r2SCAN+rVV10 run on single Sb atom adsorbed on Ru(0001) finished: distance to the nearest Ru atom (at the easiest hop's saddle) = 2.57 Å, height above the clean surface's outermost atom (at the easiest hop's saddle) = 2.15 Å, Bader charge (at the easiest hop's saddle) = 0.17 e, magnitude of its Hirshfeld spin moment (at the easiest hop's saddle) = 0.00 μB